DFT results

Ni8GeSi7 in P-1 was studied in r2SCAN meta-GGA, where its share of the positive part of the expansion at 300 K that modes with a negative Grüneisen parameter cancel, by r2SCAN equals 0.00 % and its mean linear thermal expansion at 300 K in the full quasi-harmonic approximation by r2SCAN equals 10.1 10⁻⁶/K.